crystal	system	method	remark	molecular E_ads, negative for exothermic adsorption [eV]
clean (100) surface of TiN	bis(ethylcyclopentadienyl)ruthenium adsorbed on a full inhibitor layer of octylphosphonic acid (bound by OctPO3H2 → PC8H18O3* + ½ H2; 5.0 per nm²), less one molecule per cell,, cell footprint 1.78 nm²	rev-vdW-DF2//r2SCAN+rVV10	not checked against measurements; its electronic state is in doubt	-0.50
clean Cu(111) surface	bis(cyclopentadienyl)dimethylhafnium adsorbed on a full inhibitor layer of pyridine (bound by pyridine → C5H4N* + ½ H2; 4.7 per nm²), cell footprint 1.48 nm²	optB88-vdW//r2SCAN+rVV10	not checked against measurements	-0.77
a-HfO2 (6.7 OH/nm²)	HfCl4 adsorbed on a full inhibitor layer of FC6H4NH2 (bound by FC6H4NH2 + OH* → C6H5NF* + H2O; 3.3 per nm²), less one molecule per cell,, cell footprint 1.19 nm²	ωB97M-V//r2SCAN+rVV10	not checked against measurements; includes a rearrangement of the surface; one patch of a glass that a learned potential made	-3.03
clean W(110) surface	dimethylbis(methylcyclopentadienyl)hafnium adsorbed on a full inhibitor layer of bis(dimethylamino)dimethylsilane (bound by SiMe2(NMe2)2 → SiC4H12N* + C2H6N*; 1.3 per nm²), cell footprint 1.48 nm²	rev-vdW-DF2//r2SCAN+rVV10	not checked against measurements	-0.58
a-Al2O3 (7.2 OH/nm²)	MoO2Cl2 adsorbed on a full inhibitor layer of octylphosphonic acid (bound by OctPO3H2 → OctPO3H2*; 4.5 per nm²), less one molecule per cell,, cell footprint 1.11 nm²	ωB97M-V//r2SCAN+rVV10	not checked against measurements; includes a rearrangement of the surface; one patch of a glass that a learned potential made; the reference layer relaxed to a lower form; the slab has a lower form	-1.12
methylated amorphous SiO2 with 2.8 × 10¹⁴ Si-CH3/cm² and 1.4 × 10¹⁴ OH/cm² (SiOCH model)	bis(acetylacetonato)dicarbonylruthenium adsorbed on a full inhibitor layer of acetic acid (bound by AcOH + OH* → C2H3O2* + H2O; 0.7 per nm²), cell footprint 1.45 nm²	ωB97M-V//r2SCAN+rVV10	not checked against measurements; crowded by its periodic images; one patch of a glass that a learned potential made; the slab may have a lower form	-1.04
Mo(110) + (2×1)-O(3-fold hollow) at θ = 1/2	bis(cyclopentadienyl)ruthenium adsorbed, cell footprint 1.12 nm²	r2SCAN+rVV10	not checked against measurements	-0.84
Ru(0001), with a quarter layer of O in hcp hollows (2×2)	MoO2Cl2 adsorbed on a full inhibitor layer of (dimethylamino)trimethylsilane (bound by SiMe3(NMe2) → SiC3H9* + C2H6N*; 1.1 per nm²), less one molecule per cell,, 1.76 nm² cell	optB88-vdW//r2SCAN+rVV10	not checked against measurements	-2.10